Calculated properties

MS-B86bl gives Li substituting for Ag in Sc4AgCu2Ga (R-3m) (1 in 4) a density of states within about 0.4 eV of the Fermi level of 0.756 states/eV per atom.
r2SCAN predicts that a Sn_C center (next to 1 Si and 3 W) in C3 Si2 W1 (P3m1, trigonal) (8.33% Sn) (remark: doubtful: the cells may differ in a second way, such as a distortion that only some of them made, so their differences needn't come from the stated change) has a density of states within about 0.4 eV of the Fermi level of 0.206 states/eV per atom.
r2SCAN+SOC gives a Sb_P center (5-fold site) in Cu1 Ir4 La2 P3 (P4̄m2, tetragonal) (1 in 9) a density of states within about 0.4 eV of the Fermi level of 0.422 states/eV per atom.
HSE06+D3(BJ) predicts that S10 Ta2 W3 (P1, triclinic) has a density of states within about 0.4 eV of the Fermi level of 0.228 states/eV per atom.
PBEsol gives a Fe_Cu center (site 1 of 2) in copper (Cu) (C2/m, monoclinic) (1 in 27) a density of states within about 0.4 eV of the Fermi level of 0.394 states/eV per atom, a spin polarisation near the Fermi level of -28.27 %, a net spin moment of the cell of 2.541 μB and a largest spin moment on one atom of 2.601 μB.
r2SCAN predicts that an Al_Cu (q = 0) center in Al8 Cu3 Ru1 (Pm3̄m, cubic) (24-atom cell) has a density of states within about 0.4 eV of the Fermi level of 0.372 states/eV per atom.
r2SCAN predicts that Hf1 N4 Nb1 Zr2 (I4̄m2, tetragonal) has a density of states within about 0.4 eV of the Fermi level of 0.384 states/eV per atom.
r2SCAN+SOC predicts that a Li_Au center in Au2 Sb1 Y5 (I4/mcm, tetragonal) (1 in 8) has a density of states within about 0.4 eV of the Fermi level of 0.784 states/eV per atom.